Simulation summary

Ba4 O9 Ta2 (#176), Br_O center (4-fold site), 1 of 18 replaced | DFT-LDA (remark: doubtful: it includes the strain energy of another functional's geometry) | substitution energy: 3.4 eV